Within DFT-PBEsol, the (11-20) facet of CdSnSeTe (R3m) (8.7 Å thick film) (remark: doubtful: it includes the strain energy of another functional's geometry) is found to have a specific surface energy of 0.33 J m⁻².

Within DFT-PBE, the (110) facet of Sn4Pt (Ccce) (8.5 Å thick film) is found to have a specific surface energy of 0.53 J m⁻².

Within DFT (LDA), the (010) facet of SnHfZn2O6 (P21/c) (8.0 Å thick film) (remark: doubtful: it includes the strain energy of another functional's geometry) is found to have a specific surface energy of 1.64 J m⁻².

The (001) surface of Li4RhH4 (I4/m) (6.1 Å film) was studied in DFT-r2SCAN (remark: doubtful: it includes the strain energy of another functional's geometry), where its specific surface energy equals 0.68 J m⁻².

The (001) facet of clinoenstatite-type MgGeO3 (7.7 Å thick film) was studied in DFT-PBE, where its specific surface energy equals 1.25 J m⁻².

The (11-20) facet of Cd2PI (R3m) (4.3 Å thick film) was studied in CHGNet 0.3.0 (machine-learned potential), where its specific surface energy equals 0.18 J m⁻².

Within DFT-r2SCAN, the (111) facet of Fe (Fm-3m) (3.9 Å thick film) (remark: doubtful: it includes the strain energy of another functional's geometry) is found to have a specific surface energy of 2.76 J m⁻². In the lab, Fe (phase not stated) shows a mean surface energy of 2 J/m² (high temperature, creep of wires).

Within MACE-MPA-0 (machine-learned potential), the (11-20) facet of ZnCuSTe (R3m) (7.6 Å thick film) is found to have a specific surface energy of 0.32 J m⁻².

The (010) facet of NbTi2N3 (Immm) (6.5 Å thick film) was studied in DFT-PBE, where its specific surface energy equals 1.25 J m⁻².

Within DFT-PBEsol, the (010) facet of As2STe2 (Cm) (5.9 Å thick film) is found to have a specific surface energy of 0.33 J m⁻².

The (100) facet of InPt2As (Pmn21) (3.7 Å thick film) was studied in DFT-PBEsol, where its specific surface energy equals 0.92 J m⁻².

The (11-20) facet of BiNaTe2 (R-3m) (9.0 Å thick film) was studied in DFT-r2SCAN (remark: doubtful: it includes the strain energy of another functional's geometry), where its specific surface energy equals 0.32 J m⁻².

The (110) facet of L10 NiCo (10.3 Å thick film) was studied in DFT-PBEsol, where its specific surface energy equals 2.78 J m⁻².

Within PET-OMAD-S (machine-learned potential), the (110) facet of TaAgS3 (Cmcm) (13.0 Å thick film) is found to have a specific surface energy of 0.95 J m⁻².

The (001) facet of Ag2Pt3 (C2/m) (4.5 Å thick film) was studied in EAM (force field), where its specific surface energy equals 1.53 J m⁻².

Within DFT-PBEsol, the (110) facet of SnCdS2 (P4/mmm) (11.1 Å thick film) is found to have a specific surface energy of 0.27 J m⁻².